Calculated properties

RPBE//rev-vdW-DF2 predicts that O₂ adsorbed on a (111) iridium surface already carrying 1.2 ethylcyclopentadienyl ligands per square nanometer (in-plane cell area 1.61 nm²) (remark: the same calculation in rev-vdW-DF2 missed its lab check on clean surfaces; the clean surface's cell may differ in width) has a change in adsorption energy from the clean surface (positive if weaker) of -0.05 eV.
r2SCAN + SOC + Boltzmann transport with a constant mean free path predicts that LiYCu2P2 (space group P-3m1) (r2SCAN structure) (remark: the same calculation in r2SCAN missed its lab check) has an apparent carrier density from the size of the mean Hall coefficient at 295 K of 0.350 ×10²² cm⁻³ and a Hall mobility at 295 K per nm of mean free path of 1.97 cm²/(V s).
optB88-vdW//rev-vdW-DF2 predicts that the dissociation of adsorbed O₂ into 2 O adatoms on Ru(0001) with C₂H₅ preadsorbed at 2.9 nm⁻² (in-plane cell area 1.02 nm²) (remark: the same calculation in rev-vdW-DF2 missed its lab check on clean surfaces' barriers; an adsorbed state may be short-lived; it may split as it lands; the layer rearranges into a higher form than its reference, and a lower one may exist; the search may have missed a lower arrangement of the layer; no saddle, as the path falls straight to the products) has an energy of the proposed path's top above the adsorbed reactant of 0.05 eV.
RPBE + transition-state theory with a kT/h prefactor gives a regular Hf-O bond near the interface of HfO2/nitrided SiO2 on Si(001) (1.1 Å into the amorphous SiO2 from interface 2, the first interface of SiO2 with HfO2, total charge 0, reaction: Hf-O + H2O → Hf-OH + H-O) (remark: one path at one site in one model; no saddle lies above both ends; not checked against measurements) a log10 of the zero-point-corrected forward rate per second (at 125 °C) of -17.3 and a log10 of the zero-point-corrected forward rate per second (at 400 °C) of -4.8.
harmonic transition-state theory on rev-vdW-DF2 gives the elementary step TiCl₄* + AlI₂* → AlClI₂* + TiCl₃* on the Al-terminated (110) surface of γ-TiAl (remark: this method missed its lab check on barriers; further bonds break past the saddle) a log10 of the forward rate constant in s⁻¹ (200 °C, per site at unit coverages) of 8.3, a log10 of the forward rate constant in s⁻¹ (300 °C, per site at unit coverages) of 9.1, a log10 of the forward rate constant in s⁻¹ (400 °C, per site at unit coverages) of 9.7 and a log10 of the backward rate constant in s⁻¹ (300 °C, per site at unit coverages) of 11.7.
rev-vdW-DF2 predicts that the band of the symmetric N-H stretch of hydrogen-bonded NH2 bonded to Si (one mode per cell) at the reacting site after the step N-H* + MoF6 → N-MoF5* + HF on β-Si3N4(0001) with 6.0 NH2 and 6.0 NH per nm² (1.5 nm² cell) (remark: the product may have lower forms) has a mean length of the stretching bonds of 1.023 Å.
r2SCAN + a Boltzmann size-effect model gives AuCd-type MoIr ((011) surface orientation, in-plane transport direction orthogonal to [100], no grain boundaries, purely diffuse surface scattering) (remark: not checked against measurements; its bulk resistivity comes from a calculation that missed its lab check; the phonons aren't converged) a thin-film resistivity at 295 K (5 nm thick) of 18.6 μΩ cm, a thin-film resistivity at 295 K (10 nm thick) of 15.1 μΩ cm and a thin-film resistivity at 295 K (20 nm thick) of 13.1 μΩ cm.
r2SCAN+rVV10 predicts that a gain peak (mostly the Si-H stretch of SiH bonded to three Si) in the infrared difference spectrum (after less before, reacting groups only, field normal to the surface, 20 cm-1 line width) of the step Si-H* + Hf(NEtMe)4 → Si-Hf(NEtMe)3* + HNEtMe on Si(100)-(2×1), with one H on each dimer atom (1.2 nm² cell) (remark: the product may have lower forms) has a harmonic wavenumber of 2133 cm-1.
r2SCAN ΔSCF gives an O atom (bonded to 2 Al at 1.73 to 1.75 Å with an angle of 145°; 4.1 Å into the amorphous Al2O3 from the electrode's outer plane) in a stack of sandwich of non-crystalline Al₂O₃ between TiN(001) slabs (oxygen content raised by 5.2 atoms per nm²) (remark: atoms' shifts narrowly missed their lab check; one small model of the interface; the stack has a lower, rebuilt form; the shift's zero is unsure by a few tenths of an eV) a core-level O 1s binding-energy shift (relative to the mean line 3 to 5.5 Å from the metal in the amorphous Al2O3) of -1.10 eV.
LAK on r2SCAN geometries gives an In atom (bonded to 4 O; 3.13 Å from the defect) at interstitial H (charge -1; as H on metal; nearest metals In at 1.8 Å, In at 2.7 Å, In at 2.7 Å, In at 3.1 Å and In at 3.1 Å) in amorphous In-Ga-Zn-O (In:Ga:Zn = 10:1:1) (remark: such values missed their lab check, which had only other elements; a learned potential made the glass; usually not the lowest form at this charge) a quadrupole coupling C_Q of ¹¹⁵In of 267 MHz.
ωB97M-V/SMD//B3LYP-D4 predicts that the intermediate in the aqueous cleavage of the Si-N bond of Si(OPO(OH)2)(OH)2-NHSiH3 (a cluster model of nitride in phosphoric acid) by OH⁻ (3 further explicit waters, etchant at 1 mol/L, associative path; at this point: adduct) has a Si-N Wiberg bond order (bond to the leaving group) of 0.38, an intrinsic atomic orbital charge on the central Si of 1.85 e and an intrinsic atomic orbital charge on the leaving N of -0.94 e.
ωB97X-D3(BJ) predicts that gaseous In(OEt)3 (name: triethoxoindium) has a Hirshfeld charge on the In atom of 0.77 e and a Hirshfeld charge on each ethoxo ligand of -0.26 e.
HSE06 on r2SCAN geometries gives R3m-phase InGaZnO₄ doped on the In site at Sc/(Sc + In) = 25 at.% (3.1×10²¹ Sc atoms/cm³) (layered Ga/Zn ordering, periodically repeated neutral impurities, r2SCAN lattice of the pure host crystal, spin-orbit coupling not included) (remark: not checked against measurements) a band velocity relative to the undoped band's (corrected for the array's band folding, conduction band, at the level that one electron per dopant would reach) of 0.96, a spectral weight kept by the unfolded band (conduction band, at the level that one electron per dopant would reach) of 94 %, a share of the band on Sc (conduction band, at the level that one electron per dopant would reach) of 2.5 % and a share of the band on the replaced atom before doping (conduction band, at the level that one electron per dopant would reach) of 5.7 %.
HSE06 on r2SCAN+rVV10 geometries gives Gd substituting for Zr at the 180° domain wall on (100) in ferroelectric orthorhombic (Pca2_1) ZrO₂ (with the tetragonal pattern reversed and the polar layers in register, charge -1, defect at (0, 0, 0) of the non-polar parent's cell, one defect per 51 Å² of wall) (remark: not checked against measurements; uncorrected for its images' field, which can attract the wall) a binding energy to the wall (positive if they attract) of 0.170 eV and a size of its energy difference between the two domains of 0.000 eV.
r2SCAN predicts that slip by 1/2[1-10] on (111) in CdSe (space group No. 216) (cut between bilayers, i.e. shuffle set) (remark: not checked against measurements) has a unstable stacking fault energy (relaxed only along the normal) of 495 mJ/m², a fraction of the slip at the energy's maximum (relaxed only along the normal) of 0.5 and a greatest restoring stress (relaxed only along the normal) of 3.88 GPa.
B2GP-PLYP-D3(BJ)//ωB97X-D3(BJ) gives the gas-phase ion-pair formation e⁻ + Si(CH2Ph)Cl3 → Si(CH2Ph)Cl2⁺ (rearranged) + Cl⁻ + e⁻ (remark: not checked against measurements) a thermochemical threshold energy at 0 K of 7.97 eV.
rev-vdW-DF2 predicts that the band of the O-H stretch of hydrogen-bonded OH bonded to Si (one mode per cell) at the reacting site after the step O-H* + Hf(NEtMe)4 → O-Hf(NEtMe)3* + HNEtMe on α-cristobalite SiO₂(101) surface with 4.9 single silanol groups per nm² (in-plane cell area of 1.6 nm²) (remark: such values missed their lab check in r2SCAN+rVV10; the product may have lower forms) has a harmonic wavenumber of 2272 cm-1.
transition-state theory on optB88-vdW//r2SCAN+rVV10 predicts that the reaction [C4H7O]* + Hf(NEtMe)4 → NEtMe* + [C4H7O]Hf(NEtMe)3* (Hf(NEtMe)4 = tetrakis(ethylmethylamido)hafnium) at a full inhibitor layer of butanal (bound by butanal → C4H7O* + ½ H2; 4.0 per nm²) on W (110), bare (1.48 nm² supercell, gas pressure 10 Pa) (remark: not checked against measurements; from a constrained structure, not a true saddle; the top may be a constrained point on the way into the layer; with estimated vibrations) has a log10 of the rate constant of the reaction from the adsorbed state in s⁻¹ (250 °C) of -28.5.
r2SCAN+rVV10 predicts that structurally rearranged OH-functionalized amorphous InGaZnO₄ that has adsorbed 6.9 HF molecules per square nanometer (surface area of 1.16 nm² per cell) (remark: a rebuilt layer, which a real surface needn't reach; one patch of a glass that a learned potential made) has a mean Bader charge before the modification (surface O bonded to 1 H of the added atoms) of -1.26 e, a mean Bader charge after the modification (surface O bonded to 1 H of the added atoms) of -1.28 e, a mean length of the intact back bonds to Ga, In, Zn before the modification (surface O bonded to 1 H of the added atoms) of 1.979 Å and a mean length of the intact back bonds to Ga, In, Zn after the modification (surface O bonded to 1 H of the added atoms) of 2.049 Å.
CCSD(T)//ωB97X-D3(BJ) predicts that the gas-phase dissociative ionization e⁻ + CrCl3 → CrCl2 + Cl⁺ + 2 e⁻ (remark: not checked against measurements; some of this molecule's thresholds have a large triples correction) has a thermochemical threshold energy at 0 K of 15.83 eV.
PBE0-D3(BJ) predicts that gaseous As(nPr)3 has a As-C distance (centre to ligand) of 1.972 Å, an intrinsic atomic orbital charge on the central As of 0.51 e and a Bader charge on the central As of 0.85 e.
a collision-limit estimate on PBE0-D3(BJ) gives the gas-phase reaction Zr(MeCp)(OMe)3 → Zr(MeCp)(OMe)2 + OMe (remark: not checked against measurements) a log10 of an upper bound on the high-pressure rate constant in s⁻¹ (200 °C) of -27.1, a log10 of an upper bound on the high-pressure rate constant in s⁻¹ (300 °C) of -19.0 and a log10 of an upper bound on the high-pressure rate constant in s⁻¹ (400 °C) of -13.3.
ωB97X-D3(BJ) predicts that the product complex for the gas-phase ligand-exchange reaction IrF₆ + SiH₂Cl₂ → IrClF₅ + SiH₂ClF (multiplicity = 4) has a Ir-F distance (bond that the reaction breaks) of 3.94 Å, a Ir-F Mayer bond order (bond that the reaction breaks) of 0.00, a Si-Cl distance (bond that the reaction breaks) of 3.32 Å, a Si-Cl Mayer bond order (bond that the reaction breaks) of 0.07, a Ir-Cl distance (bond that the reaction forms) of 2.32 Å and a Ir-Cl Mayer bond order (bond that the reaction forms) of 0.72.
a collision-limit estimate on CCSD(T)//PBE0-D3(BJ) predicts that the gas-phase reaction GeH3(CF3) → GeH2(CF3) + H (remark: not checked against measurements) has a log10 of an upper bound on the high-pressure rate constant in s⁻¹ (200 °C) of -22.6, a log10 of an upper bound on the high-pressure rate constant in s⁻¹ (300 °C) of -15.6 and a log10 of an upper bound on the high-pressure rate constant in s⁻¹ (400 °C) of -10.7.
RPBE predicts that Co(0001) with 25% of its top-layer atoms replaced by Cu (remark: the added element's arrangement is assumed) has a work function of 4.69 eV.
r2SCAN gives an ordered alloy with B on 1 of 6 Al sites in AlN (space group No. 186) (WZ structure, P31m Al₅BN₆ cell, charge state q = 0, (10-10)[-12-10] shear loading, other σ_ij = 0) a true shear stress (at 19.2% shear strain) of 20.5 GPa and a true shear stress (at 20.1% shear strain) of 20.5 GPa.
r2SCAN-D4//ωB97X-D3(BJ) (ωB97X-V for some structures) gives the product adduct of MoCl₄ and SiCl(NH₂)₃ resulting from the gas-phase reaction between MoCl₅ and Si(NH₂)₃ (triplet; second reactant: a molecular model of a K centre, which is a threefold Si with an unpaired electron; surface modeled: silicon nitride) (remark: not checked against measurements) an enthalpy at 298 K relative to the separated reactants of -398.4 kJ/mol.
PBEsol + Boltzmann transport with a constant mean free path predicts that ScIr₃B (space group No. 221) (r2SCAN lattice parameters and atomic positions) (remark: not checked against measurements) has a transverse orbital magnetoresistance Δρ/ρ (averaged over three axes, with field times mean free path at 100 T nm) of 0.41 %, a transverse orbital magnetoresistance Δρ/ρ (averaged over three axes, with field times mean free path at 1000 T nm) of 21 %, a longitudinal orbital magnetoresistance Δρ/ρ (averaged over three axes, with field times mean free path at 100 T nm) of 0.33 % and a longitudinal orbital magnetoresistance Δρ/ρ (averaged over three axes, with field times mean free path at 1000 T nm) of 18 %.
LAK ΔSCF on r2SCAN geometries gives an In atom (neighbours O at 2.08, 2.17, 2.18, 2.25, 2.27 and 2.36 Å; nearest metal Ga at 3.17 Å) in a-In-Ga-O (cation ratio In:Ga = 1:2) (defect-free, melt-quenched sample 1) (remark: not checked against measurements; a learned potential made the glass) a core-level In 3d binding-energy shift (relative to its element's mean in the defect-free film) of 0.31 eV.
LAK with a full core hole on r2SCAN geometries gives an O atom (neighbours Ga at 1.82 Å (which has 4 O), Ga at 1.89 Å (5 O), In at 2.09 Å (5 O); 2.66 Å from the defect) at an O vacancy (charge 0; the missing O was bonded to 1 In, 2 Ga and 1 Zn; nearest metals Ga at 1.6 Å, In at 1.7 Å, Ga at 2.5 Å, Zn at 2.6 Å and In at 3.8 Å) in amorphous In-Ga-Zn oxide (In:Ga:Zn = 1:2:1) (1 eV broadening, energy scale calibrated to ZnO's measured peak) (remark: not checked against measurements; a learned potential made the glass) a peak cross-section of the O K-edge absorption (1st of 3 peaks) of 0.97 Mb, a peak cross-section of the O K-edge absorption (2nd of 3 peaks) of 0.71 Mb and a peak cross-section of the O K-edge absorption (3rd of 3 peaks) of 0.76 Mb.
HSE06 predicts that a Re-for-Hf substitution in monoclinic HfO₂ (ground-state structure at each charge state q) (remark: the supercell may bias an open shell's anisotropy; not checked against measurements) has a slope of the formation energy with tensile biaxial strain in the (001) plane (charge +1, Fermi level at the valence band top) of 109 meV/% and a slope of the formation energy with tensile strain under uniaxial stress along [100] (charge +1, Fermi level at the valence band top) of 56 meV/%.
LC-ωPBE-D3(BJ)/SMD//B3LYP-D4 gives acid hydrolysis of the Zr–N bond by aqueous H₃O⁺ in the Zr(OH)₃-NH₂ cluster model of an oxidized zirconium nitride surface (hydrolysis reaction, 3 additional explicit waters, etchant concentration 1 mol/L) (remark: this method missed its lab check; the change with temperature is unreliable; the metal has fewer neighbors than in many solids, so may react far more easily than its film; the metal may hold too few waters; ωB97M-V's barriers on metals are below measured ones) a log10 of the Eyring rate per bond in s⁻¹ (80 °C, 1 mol/L of etchant) of 4.7 and a log10 of the Eyring rate per bond in s⁻¹ (160 °C, 1 mol/L of etchant) of 6.2.